Compound & System & Theory & Remark & TS energy vs. gas-phase reactant [eV] \\
\hline
dissociation of adsorbed HI into adsorbed H and I on Ru(0001) with 2.9 preadsorbed CH2CHCH2 per nm² & A = 1.02 nm² & r2SCAN+rVV10//rev-vdW-DF2 & the same calculation in rev-vdW-DF2 missed its lab check on clean surfaces' barriers; any barrier to entering the layer is left out & -0.68 \\
CH3CH2OH(ads) → CH3CHOH(ads) + H(ads) on Mo(110) at a PF3 precoverage of 3.6 nm⁻² & A = 1.12 nm² & RPBE//rev-vdW-DF2 & any barrier to entering the layer is left out & 0.58 \\